Task: estimate the DFT (r2SCAN) result for Nb4NiAs (#124).
Answer: density of states within about 0.4 eV of the Fermi level 0.810 states/eV per atom

Q: What does HSE12 give for ZnAlSbTe (#160)?
A: The computed band gap is 2.3 eV.

Q: What does CAM-B3LYP give for InAlAsSb (#156)?
A: The computed widest gap near the Fermi level is 3.237 eV and the computed gap between filled and empty levels is 3.237 eV.

Task: estimate the DFT (PBEsol) result for the (010) surface of InGaAl2P2Sb2 (Cm) (6.2 Å film).
Answer: ionization potential 5.0 eV

Task: estimate the r2SCAN+rVV10 result for Y3Zr3TaN8 (#166).
Answer: density of states within about 0.4 eV of the Fermi level 0.155 states/eV per atom

Q: What does vdW-DF-C09 give for the Ir_Pt defect in PtSi2 (#58) (1 in 8)?
A: The density of states within about 0.4 eV of the Fermi level is 0.342 states/eV per atom.

Task: estimate the DFT-LDA result for the Ni_Ru defect (8-fold site) in NbRu2RhAl2 (#99) (1 in 8).
Answer: density of states within about 0.4 eV of the Fermi level 0.498 states/eV per atom

Q: What does HSE12 give for the (100) face of Mg2Zn3Te5 (#119) (8.8 Å film)?
A: The computed smallest direct gap is 3.131 eV.

Task: estimate the hybrid DFT (HSE06) result for Cs2KMoBr6 (#225).
Answer: hole mass (harmonic mean over directions) 2.853 m_e and largest spin moment on one atom 2.556 μB

Q: What does hybrid DFT (HSE06) give for the (100) face of Au4In (#87) (13.2 Å film) (remark: doubtful: it includes the strain energy of another functional's geometry)?
A: The surface energy is 0.9 J/m2.

Q: What does optB88-vdW give for the Cd_Al defect in C11b Cr2Al (#139) (1 in 9) (remark: doubtful: it includes the strain energy of another functional's geometry)?
A: The substitution energy is 2.0 eV.

Task: estimate the DFT (r2SCAN) result for RbAlF2Cl2 (#123).
Answer: elastic constant C44 34.25 GPa, Poisson's ratio (Hill average) 0.235, longitudinal speed of sound in a polycrystal 5.838 km/s, transverse speed of sound in a polycrystal 3.434 km/s and elastic Debye temperature 423.9 K